Compound & System & Functional & Remark & Result \\
\hline
initially bare MgO(100), with O replaced by 2 F at 11.4 per nm² & recoil ejection of Mg from the surface, Mg bonded to 5 F atoms of the slab and 0.45 Å lower than the highest atom, initial velocity along the outward normal, 1.41 nm² supercell, T = 0 K & r2SCAN+rVV10 on r2SCAN geometries & not checked against measurements & single-point removal energy of neutral Mg with no geometry optimization 14.05 eV \\
initially bare Ge(100), with buckled dimers (p(2×2)), then modified (added HF: 3.1 per nm²) & recoil ejection of GeF from the surface, kick along the outward normal to the group GeF as a whole, which has 3 Ge-Ge bonds to the surface and whose Ge lies 1.66 Å below the highest atom, 1.28 nm² cell at 0 K & PBEsol on r2SCAN geometries & the same calculation in r2SCAN missed its lab check on differences between elements' cohesive energies & energy required to fully detach neutral GeF without re-optimisation of either fragment 5.02 eV \\